First-principles data

GaAs:Zn (N_Zn = 10^18.7 cm⁻³, T_growth = 800 °C, anion share = 0.3) was studied in HSE (33% exact exchange) with PBEsol spin-orbit shift, where its acceptor level equals 0.0236 eV.